Simulation summary

## the gas-phase dissociation SiMe2Cl2 → SiMe2Cl + Cl
CCSD(T)//ωB97X-D3(BJ) results
remark: not checked against measurements
bond dissociation energy at 0 K: 4.93 eV

## gas-phase dissociation SnF4(NMe3) → SnF4 + NMe3
ωB97M-V//ωB97X-D3(BJ) results
remark: not checked against measurements
bond dissociation energy at 0 K: 1.48 eV

## dissociation of H2Se into SeH and H in the gas phase
ωB97M-V//ωB97X-D3(BJ) results
remark: not checked against measurements
bond dissociation energy at 0 K: 3.26 eV

## cleavage of the SiF(NH2)–NH2 bond in gas-phase SiF(NH2)2
CCSD(T)//ωB97X-D3(BJ) results
remark: not checked against measurements
bond dissociation energy at 0 K: 2.46 eV